Within DFT-r2SCAN, TiTaGe (space group No. 189) (fixed ZrTiGe cell) (remark: doubtful: the average over energy may be far from the value at the Fermi level itself, and can even change the other way) is found to have a density of states within about 0.2 eV of the Fermi level of 0.770 states/eV per atom.

Within vdW-DF-cx, infinite-layer CuSrO₂ (space group No. 123) is found to have a lowest optical phonon at the zone centre (negative if imaginary) of 144.4 cm⁻¹.

B6SbP5 (space group P31m) was studied in DFT-r2SCAN, where its formation energy equals -0.29 eV/atom.

SnZn₂Te₂Se₂ (space group No. 3) was studied in DFT-r2SCAN, where its volume equals 29.0 Å³/atom.

Within EAM (force field), PdTa₂ (space group No. 140) (remark: without LO-TO splitting) is found to have a highest zone-center phonon of 253 cm-1.

Within DFT-PBEsol, Na2TlInBr4 (space group P2/m) (-1.5% uniaxial strain along [100]) (remark: without LO-TO splitting) is found to have a highest zone-center phonon of 152 cm-1.

Au₂SiTe₃ (space group No. 36) was studied in HSE06+D3, where its volume equals 31.4 Å³/atom.

SnTi₃ (space group No. 221) (+1.6% equibiaxial strain in (001), other strain components zero) was studied in DFT-HSE06 (remark: without LO-TO splitting), where its highest zone-center phonon equals 255 cm-1.